First-principles data

crystal; system; theory; remark; ionization potential [eV]
SnGeSeTe; sheet, -1.6% uniaxial strain in its plane, at right angles to a shortest lattice vector; DFT (LDA); doubtful; 4.18
As₂Se₃; sheet, +1.6% uniaxial strain along a shortest lattice vector, other dimensions held; DFT (PBEsol); -; 5.28
SnS; sheet, on the lattice of PbS; HSE06@PBE; -; 4.89
SnI2; sheet; hybrid DFT (HSE06); -; 6.51
GeBiInTe4; sheet, -0.5% biaxial strain in its plane; DFT (PBE); doubtful: the k-points may have missed a band edge, or a crossing of bands; 4.90
tantalum rhodium sulfide (TaRhS₄); sheet; DFT (LDA); -; 5.98
Bi2In2As3Br3; sheet; vdW-DF-cx; doubtful; 5.62
beryllium aluminum sulfide (BeAl₂S₄); sheet; SCAN; -; 5.38
GeSb₂Se₂Te₂; sheet; RPBE; doubtful; 5.58
HfSnSe₂S₂; sheet; hybrid DFT (HSE06); doubtful; 6.49
Sn₃GeSe₄; sheet; DFT (r2SCAN); doubtful; 4.75
hafnium tin selenide (Hf₄SnSe₁₀); sheet; DFT (LDA); -; 5.74
tin scandium selenide (SnSc₂Se₄); sheet; r2SCAN+rVV10; doubtful; 5.49
tungsten molybdenum selenide (WMoSe₄); sheet; HSE06@PBE; -; 5.36
BiScSTe₂; sheet, +2% biaxial strain in its plane; DFT (r2SCAN); doubtful; 6.39
bismuth selenide (Bi₂Se₃); sheet; hybrid DFT (HSE06); -; 6.43
GeTe; sheet; DFT (PBE); -; 4.01
hafnium zirconium sulfide (HfZrS₄); sheet; DFT (LDA); -; 6.62
GaSbSTe₂; sheet; DFT (LDA); doubtful; 5.82
zirconium tin sulfide (ZrSnS₄); sheet, +2% uniaxial strain in its plane, at right angles to a shortest lattice vector, other dimensions held; DFT (LDA); -; 6.64
gallium sulfide (GaS); sheet, -1.5% uniaxial strain in its plane, at right angles to a shortest lattice vector; PBE+SOC; -; 6.29
titanium zirconium sulfide (TiZr₂S₆); sheet, +2.4% uniaxial strain in its plane, at right angles to a shortest lattice vector; DFT (PBEsol); -; 6.17
CdZnCl4; sheet, +1% biaxial strain in its plane; DFT (PBE); -; 7.91
WSSe; sheet; DFT (r2SCAN); doubtful; 6.01
CdInAlS4; sheet; TPSS; doubtful; 5.35
WTe2; sheet; MS2; -; 4.83
gallium telluride (GaTe); sheet, +1% biaxial strain in its plane; DFT (PBEsol); -; 5.32
W₃Se₅S; sheet, +1% biaxial strain in its plane; DFT (PBE); doubtful; 5.14
W₂Se₃S; sheet, +2% biaxial strain in its plane; r2SCAN+rVV10; doubtful; 5.69
As; sheet; DFT (PBEsol); -; 4.00
tungsten molybdenum oxide (WMoO₄); sheet; optB88-vdW; -; 6.87
MoTe2; sheet, -0.8% uniaxial strain in its plane, at right angles to a shortest lattice vector; HSE06@PBE; -; 4.96